Calculated properties

Formula, System, Functional, Remark, Result
monoclinic (P21/c) Hf0.5Zr0.5O2 with Ba on 6.25% of the cation sites and compensating vacancies on 3.12% of the O sites, "clamped to the polar phase's (001) plane at -2% biaxial strain, in its own lowest orientation, one quasi-random Hf15Zr15Ba2O62 cell", r2SCAN+rVV10, not checked against measurements, "mean static permittivity (at fixed strain) 18.1; static permittivity normal to the film (at fixed strain, with its long axis along the film's normal and its twofold axis in the film's plane) 16.4; mean optical permittivity 4.75; lowest principal static permittivity (at fixed strain) 15.6; middle principal static permittivity (at fixed strain) 19.2; highest principal static permittivity (at fixed strain) 19.6"
zinc blende GaN with O on 6.25% of the anion sites and compensating vacancies on 2.08% of the cation sites, "stress-free, Ga47N45O3 cell", r2SCAN+rVV10, -, volume per cation site 22.58 Å³